First-principles data

crystal; theory; remark; hole barrier [eV]
monolayer Bi2Te3 contacted by Sn(100); r2SCAN+rVV10 with HSE06 band edges; this method failed a lab check: a barrier's change between two contacts, against spectra; 1.28
NiRh electrode on amorphous HfO2; r2SCAN with HSE06 band edges; "a learned potential made the glass; doubtful"; 3.30
BiHf electrode on amorphous ZrO2; r2SCAN with HSE06 band edges; "a learned potential made the glass; doubtful"; 4.25
VZn electrode on amorphous SiO2; r2SCAN with HSE06 band edges; "a learned potential made the glass; doubtful"; 5.30
La3Co on amorphous ZrO2; r2SCAN with HSE06 band edges; "a learned potential made the glass; doubtful"; 4.39
interface between amorphous Sr0.6Y0.4O1.2 and 4H-SiC; r2SCAN with hybrid band edges; a learned potential made the glass; 2.13
TaN electrode on amorphous Al2O3; r2SCAN with HSE06 band edges; "a learned potential made the glass; doubtful"; 4.62
interface between amorphous Si0.9Sc0.1O1.95 and GaN; r2SCAN with hybrid band edges; a learned potential made the glass; 2.04